the fourth transition state in the aqueous cleavage of the Si-N bond of SiF3-N(SiH3)2 (a cluster model of silicon nitride) by water (helped by HF), 3 further explicit waters, etchant at 1 mol/L, associative path; at this point: H transfer
functional: B3LYP-D4/C-PCM
Si-N distance (bond to the leaving group): 2.020 Å
magnitude of the imaginary frequency: 401 cm-1

CHNH2(a) → CHNH(a) + H(a) on the Si-terminated (110) face of Mo3Si
functional: RPBE//rev-vdW-DF2
remark: not checked against measurements
reaction energy (each species adsorbed separately): 0.49 eV

Σ83 (119)[1-10] symmetric tilt grain boundary in fcc Au
functional: DFT-r2SCAN
remark: may include another fault beside the boundary; a lower structure may exist; may depend on the cell's size
shortest Au-Au distance: 2.78 Å

manganese-doped ZrO2 in the polar Pca2_1 phase, Mn on 9.38% of cation sites with compensating V_O on 4.69% of O sites, stress-free, single Zr29Mn3O61 special quasirandom structure, collective polarization reversal through the Pbcm intermediate with oxygen crossing the cation planes
functional: DFT (LDA)
remark: not checked against measurements; a more distorted form of the stress-free polar phase is lower
switching barrier: 135.8 meV per formula unit
energy of the reversed state relative to the start, with the dopants left in place: 31.0 meV per formula unit
spontaneous polarization (half the charge switched along c): 73.4 μC/cm²